formula & space group & case & method & remark & isotropic ²⁹Si hyperfine coupling a [MHz] & axial ²⁹Si hyperfine coupling b (A∥ = a + 2b) [MHz] \\
\hline
alpha-quartz SiO2 & P3221 & C on O's site, charge -1, spin 1/2, about C1 symmetry, nucleus: Si with 3 O at 1.65 to 1.66 Å and 1 C at 1.74 Å, 1.74 Å from the atom with the most spin & r²SCAN on HSE06 geometries & the isotropic part lacks core polarization & 47.2 & -3.83 \\
c-silicon & - & O-Pt pair ($\mathrm{O_{i}}$–$\mathrm{Pt_{Si}}$), charge +1, spin 1/2, about Cs symmetry, nucleus: Si with 4 Si at 2.35 to 2.37 Å, 6.03 Å from the atom with the most spin, mean of 2 alike & PBEsol on HSE06 geometries & probably depends on the cell's size; the isotropic part lacks core polarization & -7.28 & -2.50 \\
3C-SiC & F-43m & F on C's site, 3C polytype, charge +2, spin 1/2, about C3v symmetry, nucleus: Si with 3 C at 1.81 to 1.82 Å, with the most spin, mean of 3 alike & r²SCAN on HSE06 geometries & probably depends on the cell's size; the isotropic part lacks core polarization & -43.3 & -14.3 \\
hafnium silicate & I4$_1$/amd & H-N pair ($\mathrm{H_{i}}$–$\mathrm{N_{O}}$), charge +1, spin 1/2, about C1 symmetry, nucleus: Si with 3 O at 1.60 to 1.61 Å and 1 N at 1.75 Å, 1.75 Å from the atom with the most spin & HSE06 & this charge is never the stable one; the isotropic part lacks core polarization & 28.5 & -0.31 \\
disilicon dinitride oxide & Cmc2$_1$ & Si-site Fe ($\mathrm{Fe_{Si}}$), charge -2, spin 2, about C1 symmetry, nucleus: Si with 3 N at 1.64 to 1.75 Å and 1 O at 1.65 Å, 2.97 Å from the atom with the most spin & DD-PBE0 on HSE06 geometries & the isotropic part lacks core polarization & -0.91 & -0.48 \\
zinc-blende Si$_{0.5}$Ge$_{0.5}$ & F$\bar{4}$3m & Si self-interstitial ($\mathrm{Si_{i}}$), an ordered alloy, charge +1, spin 1/2, about C1 symmetry, nucleus: Si with 4 Ge at 2.39 to 2.41 Å, 3.29 Å from the atom with the most spin & DD-PBE0 on HSE06 geometries & this charge is never the stable one; sensitive to the k-mesh; the isotropic part lacks core polarization & -18.9 & 0.23 \\
beta-silicon nitride & P6$_3$/m & C-C pair ($\mathrm{C_{Si}}$–$\mathrm{C_{N}}$), charge +2, spin 1/2, on the N site with 3 Si at a mean 1.73 Å, about Cs symmetry, nucleus: Si with 4 N at 1.71 to 1.80 Å, 4.1 Å from the atom with the most spin, mean of 2 alike & DD-PBE0 on HSE06 geometries & the isotropic part lacks core polarization & -10.4 & -1.29 \\